At the GGA-PBEsol level, hexagonal FePdS2 (iron palladium sulfide) (space group P-6m2, #187) (remark: doubtful) shows a lattice constant c of 7.269 Å and a shortest distance from S to its first shell of neighbours of 2.235 Å. According to r²SCAN, MnGa2SbO8 (space group Cmmm) (at 15 GPa) has a density of states within about 0.4 eV of the Fermi level of 0.210 states/eV per atom, a spin polarisation near the Fermi level of 76.97 % and a largest spin moment on one atom of 2.276 μB.